Simulation summary

ScAgZn2 in #225 | PBEsol | bulk modulus 99 GPa